Simulation summary

Calculations on orthorhombic InGa2As2Sb (space group #44) with GGA-PBEsol (remark: without LO-TO splitting) yield a highest Γ-point phonon frequency of 260 cm^-1. With PET-OMAD-S (machine-learned potential), we obtain for tetragonal titanium gallium carbide Ti3GaC (space group #127) (remark: doubtful; without LO-TO splitting) a highest Γ-point phonon frequency of 722 cm^-1. Calculations on trigonal intermetallic PdNiAuIn2 (space group #156) with GGA-PBEsol (remark: without LO-TO splitting) yield a highest Γ-point phonon frequency of 228 cm^-1. With GGA-PBEsol, we obtain for Sc3Ir2Cu (space group Cmmm) (remark: without LO-TO splitting) a highest Γ-point phonon frequency of 277 cm^-1. Calculations on Cs3ReO4 (space group I-42m) with GGA-PBEsol (remark: without LO-TO splitting) yield a highest Γ-point phonon frequency of 848 cm^-1. Calculations on monoclinic intermetallic Pd8AuIn2 (space group #12) with PET-MAD-S 1.6 (machine-learned potential) (remark: without LO-TO splitting) yield a highest Γ-point phonon frequency of 194 cm^-1. Calculations on tetragonal strontium gold copper silicide SrAuCuSi2 (space group #119) with PET-OMAD-S (machine-learned potential) (remark: without LO-TO splitting) yield a highest Γ-point phonon frequency of 371 cm^-1. With PET-OMat-S (machine-learned potential), we obtain for tetragonal ordered In0.2Al0.8Sb (space group #82) (remark: without LO-TO splitting) a highest Γ-point phonon frequency of 298 cm^-1. Calculations on tetragonal VSiSb (space group #129) with GGA-PBEsol (remark: without LO-TO splitting) yield a highest Γ-point phonon frequency of 400 cm^-1. Calculations on La2FeCoO6 (space group R-3) with PET-OMat-S+D3(BJ) (machine-learned potential) (remark: without LO-TO splitting) yield a highest Γ-point phonon frequency of 652 cm^-1. With r²SCAN, we obtain for Fe2IrAl3 (space group P4/mmm) (remark: without LO-TO splitting) a highest Γ-point phonon frequency of 405 cm^-1. With MACE-MPA-0 (machine-learned potential), we obtain for trigonal cobalt platinum nickel silicide CoPtNi2Si5 (space group #156) (remark: without LO-TO splitting) a highest Γ-point phonon frequency of 371 cm^-1. Calculations on cubic iron arsenide Fe3As (space group #221) with MACE-MPA-0 (machine-learned potential) (remark: without LO-TO splitting) yield a highest Γ-point phonon frequency of 205 cm^-1. With GGA-PBEsol, we obtain for orthorhombic intermetallic Fe2CoNi (space group #47) (remark: without LO-TO splitting) a highest Γ-point phonon frequency of 313 cm^-1. With GGA-PBEsol, we obtain for hexagonal intermetallic MoNiCu (space group #187) (remark: without LO-TO splitting) a highest Γ-point phonon frequency of 299 cm^-1. With GGA-PBEsol, we obtain for tetragonal strontium palladium manganese germanide SrPdMnGe2 (space group #119) (remark: without LO-TO splitting) a highest Γ-point phonon frequency of 233 cm^-1. Calculations on monoclinic CuSnSbSe3 (space group #11) with GGA-PBEsol (remark: without LO-TO splitting) yield a highest Γ-point phonon frequency of 175 cm^-1. Calculations on WRhPtNi (space group I-4m2) with GGA-PBEsol (remark: without LO-TO splitting) yield a highest Γ-point phonon frequency of 231 cm^-1. Calculations on hexagonal scandium nickel gallium germanide Sc3NiGa3Ge2 (space group #189) with SevenNet-0 (machine-learned potential) (remark: without LO-TO splitting) yield a highest Γ-point phonon frequency of 193 cm^-1. Calculations on monoclinic CuGe2As3 (space group #9) with PET-OMAD-S (machine-learned potential) (remark: without LO-TO splitting) yield a highest Γ-point phonon frequency of 271 cm^-1. Calculations on monoclinic calcium manganese chloride CaMnCl6 (space group #5) with rVV10 (remark: without LO-TO splitting) yield a highest Γ-point phonon frequency of 326 cm^-1. With GGA-PBEsol, we obtain for orthorhombic K3NbSe2Te2 (space group #42) (remark: without LO-TO splitting) a highest Γ-point phonon frequency of 318 cm^-1. Calculations on rhombohedral intermetallic Rh3Co4 (space group #160) with MACE-MPA-0 (machine-learned potential) (remark: without LO-TO splitting) yield a highest Γ-point phonon frequency of 240 cm^-1. Calculations on rhombohedral intermetallic ScIr2Ga4 (space group #166) with PET-MAD-S 1.6 (machine-learned potential) (remark: without LO-TO splitting) yield a highest Γ-point phonon frequency of 255 cm^-1. With GGA-PBEsol, we obtain for Sr3Pd2Ge4 (space group C2/m) (remark: without LO-TO splitting) a highest Γ-point phonon frequency of 249 cm^-1. With GGA-PBEsol, we obtain for CrIrGa2 (space group Fm-3m) (remark: without LO-TO splitting) a highest Γ-point phonon frequency of 232 cm^-1. Calculations on Hf2ZrSiC4 (space group P3m1) with PET-OMat-S (machine-learned potential) (remark: without LO-TO splitting) yield a highest Γ-point phonon frequency of 781 cm^-1. With PET-OMat-S+D3(BJ) (machine-learned potential), we obtain for monoclinic ordered AlAs0.6Sb0.4 (space group #8) (remark: without LO-TO splitting) a highest Γ-point phonon frequency of 361 cm^-1. Calculations on Au2SnSb (space group R3m) with GGA-PBEsol (remark: without LO-TO splitting) yield a highest Γ-point phonon frequency of 126 cm^-1. With PET-OMat-S+D3(BJ) (machine-learned potential), we obtain for monoclinic ordered W0.5Mo0.5STe (space group #6) (remark: without LO-TO splitting) a highest Γ-point phonon frequency of 411 cm^-1. With GGA-PBEsol, we obtain for monoclinic strontium scandium zirconium oxide Sr2ScZrO6 (space group #14) (remark: without LO-TO splitting) a highest Γ-point phonon frequency of 729 cm^-1. With GGA-PBEsol, we obtain for trigonal intermetallic PdCuSn2 (space group #164) (remark: without LO-TO splitting) a highest Γ-point phonon frequency of 223 cm^-1.